{"compound": "elementary step CH₃CH(CH₃)OH* + * → CH₃C(CH₃)OH* + H* on Ir(111)", "method": "RPBE//rev-vdW-DF2", "activation barrier from the adsorbed reactant [eV]": 0.94, "energy of the transition state relative to the gas-phase reactant [eV]": 0.97}